{"compound": "hydroxylated (1̄11) face of monoclinic-phase ZrO₂ bearing 4.5 bridging OH groups per square nanometer", "system": "surface Zr atom (bonded to 6 O, and to F of the adsorbate; 1.6 Å below the adsorbate-free surface's top heavy atom) beside intact adsorbed SF6, coverage 0.75 per nm²", "method": "r2SCAN ΔSCF on r2SCAN+rVV10 geometries", "remark": "its lab check passed, but had no case like this; its calibration, in a metal, may not carry over; less sure for a transition metal in a compound", "EB(Zr 3d5/2) (adsorbate-free surface E_vac = 0, calibrated to one experimental line) [eV]": 185.90}
{"compound": "F-terminated monoclinic HfO₂(001) (7.6 bridging F/nm²)", "system": "Zr atom (bonded to 4 Cl, and to O and F of the surface) of intact adsorbed ZrCl4, coverage 0.95 per nm²", "method": "HSE06 ΔSCF on r2SCAN+rVV10 geometries", "remark": "its lab check passed, but had no case like this; one of several forms of this termination; the surface is metastable, as it has a lower form; its calibration, in a metal, may not carry over; less sure for a transition metal in a compound", "EB(Zr 3d5/2) (adsorbate-free surface E_vac = 0, calibrated to one experimental line) [eV]": 188.29}
{"compound": "silanol-terminated SiO₂ (α-cristobalite, (101) face) with 4.9 single ≡Si–OH sites per nm²", "system": "Zr atom (in C9H24N3O3Zr; bonded to 3 N, and to 2 O of the surface) of the adsorbed product of the step O-Zr(NEtMe)3* + O3 → O-Zr(NEtMe)2(NMeCHMe-OOOH)* (earlier: Zr(NEtMe)4 binds at O-H and loses NEtMe as HNEtMe), coverage 0.61 per nm²", "method": "r2SCAN ΔSCF on r2SCAN+rVV10 geometries", "remark": "its lab check passed, but had no case like this; its calibration, in a metal, may not carry over; the product may have lower forms; less sure for a transition metal in a compound", "EB(Zr 3d5/2) (adsorbate-free surface E_vac = 0, calibrated to one experimental line) [eV]": 185.99}